Computed values

| crystal | space group | system | method | remark | result |
|---|---|---|---|---|---|
| MgLa2Si2 (magnesium lanthanum silicide) | P4/mbm, tetragonal | V_Mg^{×}, relative to the pure elements, supercell of 30 atoms | PBEsol | - | E_f 1.86 eV |
| Cs2Ca2PAs | P4mm | neutral Cs vacancy (next to 4 As, 4 Ca, 4 Cs and 2 P), 48-atom cell, from the pure elements | PET-OMat-S (machine-learned potential) | - | E_f 0.92 eV |
| Fe-Co compound FeCo2 | C2/m, monoclinic | - | HISS | - | total magnetic moment per atom 2.27 Bohr magnetons per atom |
| V-Mo compound V4Mo5 | C2/m, monoclinic | - | r2SCAN | - | a 9.324 Å; b-axis lattice constant 4.303 Å; c 7.985 Å; density ρ 8.703 g/cc; avg. NN distance rNN 2.636 Å; cell angle beta (conventional cell) 125.5 ° |
| Ba2GaSi3 (barium gallium silicide) | Fmmm, orthorhombic | Ga_i^{×}, relative to the pure elements, supercell of 24 atoms | HSE06 | doubtful: it includes the strain energy of another functional's geometry | E_f 3.81 eV |
| La-Zn-In compound La2ZnIn | P4/mmm, tetragonal | (110) face, slab thickness = 13.3 Å | HSE06 | - | calculated Eg 0.00 eV |
| Mg-Pt-Ag compound Mg6Pt5Ag | P2/m, monoclinic | - | BLYP | - | electronic DOS in a window of about ±0.4 eV centered on the Fermi energy 0.251 states/eV per atom |
| Sr3V2O8 | C2 | (100) surface, 8.7 Å film | HSE06 | - | E_vac − E_CBM 2.16 eV |
| Pd-Zn-In compound Pd2ZnIn | P4/mmm, tetragonal | V_In^{×}, relative to the pure elements, supercell of 32 atoms | LDA | doubtful: it includes the strain energy of another functional's geometry | E_f 1.81 eV |
| Y-Cu-Al compound Y3CuAl5 | P-62m, hexagonal | (10-10) face, slab thickness = 6.0 Å | LDA | doubtful: it includes the strain energy of another functional's geometry | surface energy γ 1.61 J/m2 |
| Ta3WRu2 | Imma | (001) surface, 13.4 Å film | HSE06 | - | calculated Eg 0.00 eV |
| SrInN (strontium indium nitride) | - | (100) thin film, with a thickness of about 10 Å, orientation given in the ordered crystal's own axes | r2SCAN | - | electronic DOS in a window of about ±0.2 eV centered on the Fermi energy 0.242 states/eV per atom |